{"formula": "MoS₄Te₂W₂", "case": "neutral sulfur vacancy (VS) (site 4 of 4) in a sheet, 27-site supercell, all Δμ = 0 relative to the elemental phases", "xc": "PBEsol", "defect formation enthalpy ΔHf [eV]": 3.4}
{"formula": "RhPd4Cu5", "sg": "P4/mmm", "case": "neutral Cu vacancy (site 2 of 3), 40-atom cell, from the pure elements", "xc": "r2SCAN+rVV10", "remark": "doubtful: it includes the strain energy of another functional's geometry", "defect formation enthalpy ΔHf [eV]": 1.4}
{"formula": "CaCu6O8", "sg": "Fm-3m", "case": "neutral Cu vacancy, 30-atom cell, from the pure elements", "xc": "r2SCAN", "remark": "doubtful", "defect formation enthalpy ΔHf [eV]": 2.8}
{"formula": "HSnTi₃", "sg": "Pm3̄m, no. 221", "case": "neutral hydrogen vacancy (VH), 35-site supercell, all Δμ = 0 relative to the elemental phases", "xc": "PBEsol", "defect formation enthalpy ΔHf [eV]": 1.1}
{"formula": "Ir₆TaZr", "sg": "P4/mmm, no. 123", "case": "neutral antisite zirconium on the iridium sublattice (ZrIr) (site 1 of 2), 32-site supercell, all Δμ = 0 relative to the elemental phases", "xc": "MACE-MPA-0 (machine-learned potential)", "defect formation enthalpy ΔHf [eV]": 1.1}
{"formula": "CaFeOSe", "sg": "Pnma", "case": "neutral Fe vacancy, 32-atom cell, from the pure elements", "xc": "r2SCAN+rVV10", "remark": "doubtful: it includes the strain energy of another functional's geometry", "defect formation enthalpy ΔHf [eV]": 1.0}
{"formula": "LuNbO₈Si₂", "sg": "I4̄, no. 82", "case": "neutral lutetium vacancy (VLu), 60-site supercell, all Δμ = 0 relative to the elemental phases", "xc": "revTPSS", "remark": "doubtful: it includes the strain energy of another functional's geometry", "defect formation enthalpy ΔHf [eV]": 15.0}
{"formula": "CsRbCd2P2", "sg": "P-3m1", "case": "neutral Cd-on-P antisite, 24-atom cell, from the pure elements", "xc": "PBEsol+D3", "remark": "doubtful: it includes the strain energy of another functional's geometry", "defect formation enthalpy ΔHf [eV]": 2.1}
{"formula": "O₁₂VW₄", "sg": "I4/mmm, no. 139", "case": "neutral oxygen vacancy (Vac_{O}) (2-fold site), 34-site supercell, all Δμ = 0 relative to the elemental phases", "xc": "PBEsol", "defect formation enthalpy ΔHf [eV]": 4.2}
{"formula": "AgCa₃Mg₂", "sg": "C2/m, no. 12", "case": "neutral antisite magnesium on the calcium sublattice (MgCa) (next to 3 Ag, 6 Ca and 5 Mg), 36-site supercell, all Δμ = 0 relative to the elemental phases", "xc": "r2SCAN", "defect formation enthalpy ΔHf [eV]": 0.3}
{"formula": "GaIr₂SnSr", "sg": "P4/nmm, no. 129", "case": "neutral iridium vacancy (VIr) (4-fold site), 30-site supercell, all Δμ = 0 relative to the elemental phases", "xc": "r2SCAN", "defect formation enthalpy ΔHf [eV]": 0.8}
{"formula": "CaAg2SnS4", "sg": "I-42m", "case": "neutral Ca interstitial, 32-atom cell, from the pure elements", "xc": "MACE-MPA-0 (machine-learned potential)", "defect formation enthalpy ΔHf [eV]": -2.0}